Computed values

[rev-vdW-DF2//r2SCAN+rVV10] α-cristobalite SiO2(101) with 4.9 single silanols per nm², reaction O-Fe(acac)2* + H2O → O-Fe(OH)(acac)* + Hacac (co-reactant's ligand exchange; following O-H* + Fe(acac)3 → O-Fe(acac)2* + Hacac; the grafted Fe is bonded to one O of the surface), 1.63 nm² cell (remark: r2SCAN+rVV10 missed its lab check on barriers; a higher saddle may lie on the way; a lower path may exist): forward reaction barrier from the adsorbed state = 0.90 eV, transition state energy with respect to the isolated reactants = 0.12 eV, barrier for the back reaction of the adsorbed products = 0.04 eV, overall barrier height, largest energy difference between any state and a later, higher one, counting desorption = 1.39 eV